[DFT-r2SCAN] CdSbS₂Cl [Pnma, #62]: avg. Bader vol. (Cd) = 16.6 Å³, avg. Bader vol. (Sb) = 22.3 Å³, avg. Bader vol. (S) = 26.0 Å³, avg. Bader vol. (Cl) = 28.6 Å³
[r2SCAN+U] Ca₃YMn₄O₁₂ [Pm, #6]: avg. Bader vol. (Ca) = 11.0 Å³, avg. Bader vol. (Y) = 11.8 Å³, avg. Bader vol. (Mn) = 6.8 Å³, avg. Bader vol. (O) = 11.7 Å³
[r2SCAN+rVV10] CuC₁₂N₄H₈Br₂ [P1̄, #2]: avg. Bader vol. (Cu) = 11.1 Å³, avg. Bader vol. (C) = 9.9 Å³, avg. Bader vol. (N) = 15.8 Å³, avg. Bader vol. (H) = 5.5 Å³, avg. Bader vol. (Br) = 37.2 Å³
[DFT-r2SCAN] ScCu9Ga2 [R-3m]: avg. Bader vol. (Sc) = 11.4 Å³, avg. Bader vol. (Cu) = 13.0 Å³, avg. Bader vol. (Ga) = 15.7 Å³